Computed values

We ran PBE on Ba2La2Ac2Rh11 [P-3m1] and found that its theoretical density is 9.79 g cm⁻³, its E_hull (compound itself excluded from the hull) is 30 meV per atom, its cohesive energy is 5.30 eV/atom and its D(EF) is 0.64 per eV per atom.

We ran r²SCAN on CdPbSb2P12 [Pnma] and found that its theoretical density is 3.98 g cm⁻³, its E_hull (compound itself excluded from the hull) is 69 meV per atom and its cohesive energy is 3.12 eV/atom.

When cubic CoLiO₂ [Fd3̄m] is calculated with r²SCAN, the theoretical density is 5.14 g cm⁻³, the E_hull (compound itself excluded from the hull) is -52 meV per atom and the cohesive energy is 4.75 eV/atom. Experiment gives CoLiO2 (R-3m) a density of 5.1 g/cm³.

We ran r²SCAN on tetragonal ZnPt₂Ni [P4/mmm] and found that its theoretical density is 15.67 g cm⁻³, its E_hull (compound itself excluded from the hull) is 18 meV per atom, its cohesive energy is 4.74 eV/atom and its D(EF) is 0.54 per eV per atom.

We ran r2SCAN+rVV10 on trigonal K₃RbS₄ [P3̄m1] and found that its theoretical density is 2.26 g cm⁻³, its E_hull (compound itself excluded from the hull) is 6 meV per atom and its cohesive energy is 3.10 eV/atom.

When tetragonal ZnNaP [P4/nmm] is calculated with r2SCAN+rVV10, the theoretical density is 3.62 g cm⁻³, the E_hull (compound itself excluded from the hull) is 12 meV per atom and the cohesive energy is 2.65 eV/atom.

We ran r²SCAN on orthorhombic CoLa₂Ge [Pmmn] and found that its theoretical density is 6.47 g cm⁻³, its E_hull (compound itself excluded from the hull) is 145 meV per atom, its cohesive energy is 4.56 eV/atom and its D(EF) is 0.63 per eV per atom.

When BaAs4O6Te [P6/mmm] is calculated with optB86b-vdW, the theoretical density is 5.39 g cm⁻³ and the E_hull (compound itself excluded from the hull) is 6 meV per atom.

We ran r²SCAN on cubic AcN [Fm3̄m] and found that its theoretical density is 9.44 g cm⁻³, its E_hull (compound itself excluded from the hull) is 5 meV per atom, its cohesive energy is 5.44 eV/atom and its D(EF) is 0.03 per eV per atom.

We ran r²SCAN on monoclinic AlScMgO₄ [P2/m] and found that its theoretical density is 3.54 g cm⁻³, its E_hull (compound itself excluded from the hull) is 35 meV per atom and its cohesive energy is 6.35 eV/atom.

We ran r2SCAN+D4 on trigonal WSeS [P3̄m1] and found that its theoretical density is 8.37 g cm⁻³ and its E_hull (compound itself excluded from the hull) is 11 meV per atom.

We ran r2SCAN+rVV10 on 1T-Gd₂CCl₂ [P3̄m1] and found that its theoretical density is 5.88 g cm⁻³, its E_hull (compound itself excluded from the hull) is 13 meV per atom and its cohesive energy is 5.55 eV/atom.

When monoclinic Zn₂K₆O₅ [C2/m] is calculated with r²SCAN, the theoretical density is 2.89 g cm⁻³, the E_hull (compound itself excluded from the hull) is 13 meV per atom and the cohesive energy is 3.12 eV/atom.

When Rh2S3 [R-3c] is calculated with r²SCAN, the theoretical density is 6.14 g cm⁻³ and the cohesive energy is 4.56 eV/atom. As measured, Rh2S3 (Pbcn) has a cohesive energy of 4.61 eV per atom. As measured, Rh2S3 (orthorhombic, Pbcn) has a density of 6.4 g/cm³.

When Hg2CdZnS4 [R3m] is calculated with r2SCAN+rVV10, the theoretical density is 6.16 g cm⁻³ and the cohesive energy is 2.61 eV/atom.

When cubic SnInPd [F4̄3m] is calculated with r²SCAN, the theoretical density is 8.50 g cm⁻³, the E_hull (compound itself excluded from the hull) is -15 meV per atom, the cohesive energy is 3.67 eV/atom and the D(EF) is 0.33 per eV per atom.